Relaxed structures from a DFT study of interstitial H at the P core of the 30° Shockley partial in GaP (F-43m)

They can include metastable forms and reference structures, such as a clean host or a free molecule. Learned potentials proposed many of the starting structures, and made any amorphous part.

The defect in the dipole's cell (Ga288HP288, net moment 1 μB), relaxed in r2SCAN:
577
Lattice="20.6184 -18.908 0.9328 19.5518 18.908 -0.8187 0 0 15.4207" pbc="T T T"
P 12.011 9.043 -0.347
Ga 27.621 9.83 -0.276
P 16.536 5.894 -0.172
Ga 25.442 6.673 -0.197
P 18.741 9.033 -0.156
P 25.412 9.03 -0.201
Ga 14.258 9.823 -0.224
Ga 20.969 9.816 -0.151
P 14.286 12.189 -0.2
P 21.076 2.742 -0.061
Ga 16.608 3.537 -0.102
Ga 23.291 3.53 -0.089
P 23.224 5.889 -0.144
Ga 18.768 6.674 -0.141
P 20.971 12.176 -0.119
Ga 16.528 12.969 -0.128
Ga 23.191 12.96 -0.146
P 23.215 15.321 -0.074
P 16.593 15.33 -0.045
Ga 18.834 16.132 -0.021
P 18.969 -0.401 0.073
Ga 14.632 0.391 0.074
Ga 21.184 0.384 0.05
P 16.887 -3.546 0.213
Ga 25.828 -2.744 0.229
P 12.477 -0.453 0.162
Ga 12.5 -2.819 0.288
P 30.427 -3.449 0.386
Ga 10.316 -6.057 0.454
Ga 30.408 -5.834 0.477
P 10.347 -3.74 0.462
P 8.07 -6.736 0.571
Ga 5.867 -2.786 0.688
Ga 32.695 -2.702 0.824
P 5.914 -0.408 0.822
H 10.373 2.869 0.793
Ga 3.761 0.424 0.922
P 39.644 -0.408 1.054
Ga 37.439 0.394 1.114
P 4.044 2.774 1.139
P 32.869 -0.356 1.225
Ga 6.31 3.55 1.188
P 6.374 5.909 1.296
Ga 33.163 3.602 1.438
P 33.199 5.951 1.475
Ga 8.627 6.662 1.473
P 9.229 -0.593 1.638
P 30.952 2.886 1.607
Ga 28.759 6.729 1.609
P 28.743 9.075 1.63
Ga 10.891 9.858 1.555
P 13.163 5.886 1.655
P 26.56 5.902 1.722
Ga 15.404 6.679 1.739
P 15.387 9.04 1.717
Ga 24.302 9.812 1.735
P 24.408 2.747 1.841
Ga 13.357 3.537 1.811
Ga 26.617 3.539 1.776
P 19.888 5.889 1.794
Ga 22.111 6.672 1.784
P 22.081 9.03 1.773
Ga 17.624 9.821 1.769
P 17.638 12.182 1.802
P 24.296 12.17 1.764
Ga 19.869 12.969 1.819
P 28.888 -0.391 1.882
Ga 24.537 0.389 1.938
P 17.734 2.746 1.854
Ga 19.957 3.53 1.855
P 19.92 15.33 1.899
Ga 22.146 16.13 1.881
P 22.326 -0.403 1.978
Ga 17.87 0.391 2.003
P 11.258 2.545 2.027
P 18.006 -16.145 2.116
Ga 20.227 -15.345 2.081
P 20.235 -3.544 2.112
Ga 15.781 -2.765 2.145
Ga 22.459 -2.76 2.111
P 15.66 -0.405 2.05
Ga 11.376 0.233 2.101
P 20.293 -12.984 2.157
Ga 15.862 -12.185 2.218
Ga 22.523 -12.196 2.163
P 15.868 -9.829 2.245
P 22.547 -9.834 2.195
Ga 24.782 -9.05 2.236
Ga 18.087 -9.046 2.201
P 18.067 -6.687 2.19
P 24.777 -6.688 2.215
Ga 20.29 -5.903 2.172
P 13.577 -3.571 2.237
P 26.973 -3.533 2.197
Ga 29.206 -2.709 2.237
Ga 30.941 0.628 2.239
Ga 13.616 -5.929 2.268
Ga 27.013 -5.894 2.285
Ga 9.195 -2.888 2.317
P 29.275 -9.863 2.382
Ga 11.418 -9.076 2.371
P 11.405 -6.726 2.401
P 31.533 -6.669 2.439
Ga 6.959 -5.96 2.512
Ga 33.785 -5.913 2.65
P 6.979 -3.607 2.563
Ga 7.221 0.397 2.632
P 33.839 -3.55 2.732
Ga 36.104 -2.779 2.823
P 2.734 -0.408 2.855
Ga 0.535 0.402 2.911
P 36.338 -0.42 3.023
Ga 34.145 0.361 3.122
P 7.52 2.719 3.092
P 34.246 2.752 3.323
P 9.778 5.825 3.435
Ga 32.095 6.72 3.422
Ga 29.885 3.695 3.545
P 29.857 6.019 3.537
P 12.015 9.038 3.508
Ga 9.789 3.438 3.58
Ga 12.016 6.658 3.559
Ga 14.258 9.825 3.632
Ga 27.632 9.832 3.577
P 27.727 2.757 3.696
P 16.536 5.888 3.685
P 23.231 5.891 3.709
Ga 18.767 6.675 3.715
Ga 25.448 6.681 3.655
P 18.744 9.035 3.699
P 25.417 9.039 3.653
Ga 20.973 9.82 3.704
P 14.278 12.193 3.658
P 20.982 12.182 3.735
Ga 16.521 12.969 3.731
Ga 23.207 12.97 3.708
Ga 27.803 0.374 3.826
P 14.431 2.734 3.773
P 21.081 2.745 3.793
Ga 16.646 3.529 3.79
Ga 23.294 3.532 3.764
P 16.576 15.33 3.819
P 23.26 15.336 3.777
Ga 18.814 16.129 3.839
P 19.01 -0.403 3.922
P 25.606 -0.403 3.905
Ga 21.215 0.388 3.897
P 21.327 -16.139 4.002
Ga 23.563 -15.34 4.008
Ga 19.118 -2.76 4.032
Ga 14.507 0.377 3.964
Ga 16.9 -15.35 4.06
P 16.959 -12.986 4.129
P 23.637 -12.979 4.093
Ga 19.18 -12.196 4.093
P 19.197 -9.833 4.125
Ga 21.424 -9.048 4.12
P 21.41 -6.688 4.107
Ga 16.954 -5.91 4.121
Ga 23.641 -5.906 4.128
P 16.905 -3.552 4.067
P 23.588 -3.548 4.061
Ga 25.817 -2.753 4.092
P 12.288 -0.494 4.127
Ga 25.879 -12.197 4.153
P 25.913 -9.831 4.176
Ga 14.759 -9.056 4.184
P 14.74 -6.702 4.182
P 28.17 -6.665 4.236
P 30.441 -3.446 4.236
Ga 12.466 -2.828 4.184
P 12.545 -9.845 4.267
Ga 28.157 -9.043 4.282
Ga 10.261 -5.907 4.32
Ga 30.413 -5.834 4.329
P 10.228 -3.517 4.336
P 8.061 -6.722 4.427
Ga 5.94 -2.788 4.536
P 6.192 -0.419 4.63
Ga 32.731 -2.735 4.666
Ga 3.943 0.398 4.742
Ga 31.01 0.624 4.72
P 39.579 -0.409 4.925
Ga 37.378 0.397 4.996
P 4.094 2.762 4.98
Ga 6.355 3.533 5.026
P 33.06 -0.414 5.069
P 6.395 5.9 5.142
Ga 33.182 3.608 5.272
P 33.206 5.956 5.33
Ga 8.645 6.661 5.326
P 30.986 2.87 5.423
Ga 10.894 9.86 5.408
P 13.154 5.873 5.519
Ga 28.754 6.736 5.489
P 28.741 9.079 5.494
P 10.962 2.662 5.566
Ga 13.212 3.505 5.628
Ga 26.608 3.543 5.613
P 19.891 5.889 5.649
P 26.556 5.905 5.578
Ga 15.398 6.667 5.595
Ga 22.114 6.671 5.637
P 15.384 9.031 5.57
P 22.081 9.029 5.628
Ga 17.622 9.815 5.623
Ga 24.301 9.807 5.591
P 24.291 12.164 5.625
P 29.066 -0.341 5.727
P 17.765 2.743 5.727
P 24.401 2.748 5.698
Ga 19.977 3.532 5.72
P 17.64 12.177 5.653
Ga 19.871 12.968 5.67
P 19.926 15.33 5.743
Ga 22.152 16.136 5.719
P 22.304 -0.405 5.849
Ga 17.894 0.387 5.832
Ga 24.506 0.389 5.819
Ga 20.217 -15.342 5.937
P 15.692 -0.414 5.861
P 17.993 -16.143 5.974
P 20.288 -12.981 6.012
Ga 22.518 -12.188 6.019
P 22.547 -9.827 6.049
Ga 20.288 -5.903 6.03
P 20.232 -3.545 5.974
P 26.995 -3.516 6.048
Ga 15.792 -2.773 5.99
Ga 22.454 -2.761 5.97
Ga 15.866 -12.181 6.072
P 15.868 -9.826 6.105
Ga 18.087 -9.044 6.058
Ga 24.784 -9.043 6.091
P 18.065 -6.686 6.051
P 24.784 -6.679 6.069
Ga 13.626 -5.949 6.121
Ga 27.023 -5.882 6.136
P 13.596 -3.598 6.083
Ga 29.234 -2.677 6.084
Ga 11.186 0.348 6.082
P 29.281 -9.865 6.232
Ga 11.419 -9.082 6.196
P 11.409 -6.734 6.196
P 31.53 -6.667 6.295
Ga 6.952 -5.972 6.379
Ga 9.162 -2.891 6.384
Ga 33.781 -5.91 6.514
P 6.953 -3.624 6.456
P 33.826 -3.547 6.611
P 2.764 -0.4 6.641
Ga 36.087 -2.768 6.69
Ga 0.559 0.403 6.716
Ga 7.088 0.413 6.682
P 36.267 -0.404 6.919
Ga 34.057 0.419 7.044
P 7.463 2.743 6.988
P 9.158 -0.599 7.075
P 34.23 2.784 7.187
P 9.764 5.848 7.303
Ga 32.088 6.725 7.277
Ga 9.758 3.463 7.378
Ga 29.894 3.592 7.381
P 29.873 5.95 7.384
Ga 12.008 6.666 7.415
P 12.014 9.044 7.363
Ga 27.622 9.829 7.435
P 27.711 2.774 7.542
P 16.537 5.895 7.54
Ga 25.442 6.672 7.514
P 25.412 9.03 7.51
Ga 14.26 9.822 7.486
P 14.286 12.188 7.51
Ga 27.881 0.421 7.619
P 14.384 2.739 7.584
Ga 16.609 3.539 7.619
Ga 23.297 3.531 7.626
P 23.226 5.889 7.567
Ga 18.768 6.674 7.569
P 18.741 9.033 7.554
Ga 20.968 9.815 7.559
P 20.969 12.175 7.592
Ga 16.528 12.969 7.582
Ga 23.19 12.959 7.564
P 23.213 15.319 7.634
P 25.667 -0.39 7.731
P 21.085 2.742 7.66
P 16.592 15.33 7.664
Ga 18.832 16.131 7.688
P 21.337 -16.138 7.843
Ga 23.577 -15.341 7.843
P 18.976 -0.403 7.792
Ga 14.634 0.393 7.786
Ga 21.189 0.383 7.765
Ga 16.894 -15.346 7.918
P 23.641 -12.98 7.936
Ga 19.178 -12.193 7.948
P 16.892 -3.548 7.931
P 23.597 -3.54 7.912
Ga 19.108 -2.76 7.893
Ga 25.828 -2.742 7.937
P 12.48 -0.449 7.888
P 16.958 -12.983 7.985
Ga 25.885 -12.206 7.997
P 19.199 -9.832 7.979
P 25.913 -9.836 8.026
Ga 14.75 -9.058 8.046
Ga 21.425 -9.044 7.974
P 14.73 -6.702 8.049
P 21.415 -6.685 7.961
Ga 16.946 -5.908 7.981
Ga 23.646 -5.899 7.98
Ga 12.499 -2.816 8.01
P 12.527 -9.826 8.125
Ga 28.156 -9.047 8.132
P 28.167 -6.668 8.09
P 30.426 -3.449 8.095
Ga 10.318 -6.061 8.167
Ga 30.407 -5.835 8.185
P 10.348 -3.746 8.178
P 8.071 -6.738 8.282
Ga 5.864 -2.789 8.396
Ga 32.695 -2.702 8.534
P 5.905 -0.411 8.526
Ga 3.756 0.426 8.628
P 39.641 -0.409 8.76
Ga 37.437 0.394 8.821
P 4.048 2.776 8.845
P 32.869 -0.357 8.935
Ga 6.318 3.549 8.899
P 6.377 5.912 9.008
Ga 33.163 3.602 9.148
P 33.199 5.951 9.185
Ga 8.632 6.671 9.188
P 9.212 -0.602 9.338
P 10.984 2.695 9.35
P 30.952 2.886 9.317
Ga 28.76 6.73 9.32
P 28.744 9.076 9.342
Ga 10.891 9.863 9.263
P 13.161 5.891 9.369
P 26.561 5.902 9.433
P 15.385 9.038 9.427
Ga 24.301 9.811 9.446
Ga 13.213 3.529 9.466
Ga 26.621 3.54 9.488
P 19.887 5.888 9.506
Ga 15.401 6.676 9.451
Ga 22.111 6.671 9.495
P 22.08 9.029 9.483
Ga 17.622 9.819 9.479
P 17.637 12.181 9.512
P 24.295 12.169 9.474
Ga 19.867 12.968 9.529
P 28.889 -0.39 9.592
P 17.728 2.746 9.569
P 24.413 2.747 9.555
Ga 19.953 3.53 9.57
P 19.917 15.329 9.608
Ga 22.142 16.128 9.588
P 22.329 -0.404 9.691
Ga 11.303 0.373 9.735
Ga 17.866 0.391 9.716
Ga 24.54 0.389 9.65
P 17.999 -16.145 9.819
Ga 20.216 -15.343 9.778
P 20.239 -3.546 9.825
Ga 22.462 -2.76 9.823
P 15.655 -0.401 9.766
P 20.289 -12.983 9.862
Ga 15.863 -12.187 9.929
Ga 22.518 -12.192 9.867
P 22.544 -9.83 9.901
Ga 18.088 -9.047 9.912
Ga 24.778 -9.044 9.939
P 18.07 -6.689 9.903
P 24.775 -6.683 9.921
Ga 20.292 -5.904 9.883
P 26.972 -3.528 9.903
Ga 15.781 -2.76 9.858
Ga 29.207 -2.708 9.946
Ga 30.942 0.628 9.95
P 15.87 -9.833 9.958
Ga 13.614 -5.924 9.984
Ga 27.01 -5.887 9.987
P 13.575 -3.563 9.954
Ga 9.19 -2.89 10.028
P 29.274 -9.856 10.088
Ga 11.419 -9.076 10.084
P 11.405 -6.725 10.115
P 31.533 -6.665 10.148
Ga 6.957 -5.961 10.222
P 6.974 -3.61 10.271
Ga 7.205 0.396 10.334
Ga 33.786 -5.911 10.359
P 33.839 -3.549 10.442
Ga 36.105 -2.779 10.533
P 2.727 -0.41 10.559
Ga 0.528 0.401 10.617
P 36.339 -0.42 10.733
Ga 34.146 0.361 10.832
P 7.477 2.72 10.818
P 34.246 2.752 11.032
P 9.763 5.846 11.148
Ga 32.097 6.72 11.134
Ga 9.761 3.453 11.178
P 29.858 6.019 11.248
P 12.012 9.046 11.218
Ga 29.888 3.696 11.257
Ga 12.004 6.668 11.264
Ga 14.257 9.827 11.342
Ga 27.633 9.835 11.287
P 14.345 2.743 11.441
P 27.73 2.757 11.408
P 16.529 5.888 11.395
P 23.231 5.891 11.42
Ga 18.763 6.671 11.425
Ga 25.448 6.682 11.366
P 18.741 9.032 11.409
P 25.418 9.041 11.363
Ga 20.97 9.817 11.415
P 14.278 12.195 11.368
P 20.98 12.18 11.445
Ga 16.521 12.97 11.442
Ga 23.204 12.968 11.418
Ga 27.805 0.374 11.537
P 21.08 2.744 11.504
Ga 16.587 3.528 11.475
Ga 23.294 3.532 11.475
P 16.576 15.331 11.53
P 23.254 15.333 11.486
Ga 18.814 16.129 11.549
P 19.008 -0.403 11.633
P 25.609 -0.403 11.616
Ga 21.214 0.387 11.608
P 21.302 -16.138 11.698
Ga 23.526 -15.333 11.692
Ga 19.118 -2.761 11.743
Ga 14.473 0.393 11.662
Ga 16.9 -15.351 11.769
P 16.96 -12.987 11.84
P 23.626 -12.974 11.795
Ga 19.18 -12.197 11.802
P 19.198 -9.835 11.835
Ga 21.425 -9.048 11.83
P 21.412 -6.688 11.818
Ga 16.955 -5.909 11.832
Ga 23.643 -5.906 11.838
P 16.905 -3.55 11.778
P 23.59 -3.548 11.772
Ga 25.819 -2.753 11.802
P 12.228 -0.41 11.784
Ga 25.866 -12.183 11.851
P 25.906 -9.818 11.878
Ga 14.76 -9.055 11.896
P 14.741 -6.701 11.892
P 28.166 -6.647 11.938
P 30.442 -3.442 11.946
Ga 12.44 -2.766 11.867
P 12.546 -9.845 11.979
Ga 28.146 -9.017 11.976
Ga 10.261 -5.899 12.031
Ga 30.413 -5.828 12.038
P 10.222 -3.506 12.047
P 8.062 -6.717 12.137
Ga 5.932 -2.792 12.243
P 6.178 -0.426 12.332
Ga 32.733 -2.733 12.376
Ga 3.929 0.396 12.446
Ga 31.011 0.624 12.431
P 39.58 -0.41 12.636
Ga 37.379 0.396 12.707
P 4.018 2.763 12.663
Ga 6.243 3.552 12.686
P 33.062 -0.413 12.78
P 6.372 5.917 12.837
Ga 33.185 3.608 12.984
P 33.208 5.955 13.041
Ga 8.613 6.723 13.002
P 30.989 2.87 13.134
Ga 10.89 9.868 13.116
P 10.92 2.688 13.191
P 13.15 5.881 13.221
Ga 28.755 6.737 13.199
P 28.742 9.081 13.205
Ga 13.173 3.518 13.329
Ga 26.609 3.544 13.323
P 26.556 5.906 13.288
Ga 15.395 6.669 13.306
Ga 22.112 6.67 13.347
P 15.382 9.033 13.28
P 22.08 9.029 13.338
Ga 17.621 9.816 13.333
Ga 24.3 9.809 13.301
P 24.291 12.166 13.335
P 29.068 -0.34 13.438
P 17.736 2.745 13.413
P 24.402 2.747 13.408
Ga 19.958 3.53 13.419
P 19.888 5.888 13.358
P 17.639 12.177 13.363
Ga 19.87 12.968 13.38
Ga 22.152 16.135 13.431
Ga 17.879 0.39 13.534
Ga 24.506 0.388 13.53
P 19.925 15.33 13.454
Ga 20.214 -15.343 13.647
P 15.674 -0.407 13.558
P 22.304 -0.406 13.559
P 17.991 -16.144 13.684
P 20.287 -12.982 13.722
Ga 22.516 -12.188 13.727
Ga 20.29 -5.904 13.741
P 20.233 -3.546 13.685
Ga 15.783 -2.765 13.694
Ga 22.455 -2.762 13.681
Ga 15.868 -12.182 13.783
P 15.87 -9.827 13.815
P 22.547 -9.827 13.76
Ga 18.089 -9.045 13.769
Ga 24.784 -9.041 13.801
P 18.067 -6.687 13.761
P 24.784 -6.678 13.78
Ga 13.619 -5.931 13.819
Ga 27.023 -5.88 13.847
P 13.581 -3.573 13.765
P 26.996 -3.514 13.76
Ga 29.236 -2.676 13.796
Ga 11.164 0.387 13.789
P 29.264 -9.82 13.923
Ga 11.419 -9.079 13.905
P 11.408 -6.729 13.905
P 31.531 -6.661 14.006
Ga 6.953 -5.967 14.089
Ga 9.159 -2.872 14.096
Ga 33.782 -5.907 14.225
P 6.952 -3.617 14.165
P 33.827 -3.545 14.322
Ga 36.088 -2.767 14.401
P 2.766 -0.401 14.355
Ga 0.56 0.402 14.429
Ga 7.071 0.406 14.377
P 36.269 -0.403 14.631
P 7.309 2.754 14.613
P 9.156 -0.575 14.795
Ga 34.059 0.42 14.755
Ga 9.5 3.595 14.797
P 34.234 2.784 14.9
P 9.726 5.927 14.954
Ga 32.089 6.726 14.987
Ga 29.894 3.592 15.091
P 29.873 5.951 15.094
Ga 12.001 6.663 15.11
Ga 27.881 0.421 15.329
P 14.382 2.738 15.28
P 27.711 2.774 15.252
P 25.667 -0.391 15.442
P 21.328 -16.14 15.557
Ga 16.9 -15.347 15.633
Ga 23.562 -15.341 15.559
P 23.636 -12.981 15.648
P 23.598 -3.542 15.624
Ga 19.104 -2.758 15.599
P 16.96 -12.984 15.698
Ga 19.181 -12.195 15.661
Ga 25.878 -12.203 15.704
P 19.201 -9.834 15.691
P 25.912 -9.834 15.738
Ga 21.428 -9.047 15.687
P 14.726 -6.695 15.748
P 21.416 -6.686 15.673
Ga 16.944 -5.906 15.687
Ga 23.647 -5.901 15.694
P 12.527 -9.826 15.833
Ga 14.749 -9.053 15.751
Ga 28.153 -9.041 15.846
P 28.166 -6.664 15.804
